First-principles data

According to r2SCAN+rVV10, MnS4Sb2 (C2/m, no. 12) has a distance to the next valence band of its spin of 0.15 eV.
According to r2SCAN, Bi4NiS7 (C2/m, no. 12) has a distance to the next valence band of its spin of 0.14 eV.
At the r2SCAN+U level, BaCr2O12Se4 (P-1, no. 2) shows a distance to the next valence band of its spin of 0.01 eV.
According to r2SCAN+U+rVV10, KTlFe2Br8 (P-1) has a distance to the next valence band of its spin of 0.00 eV.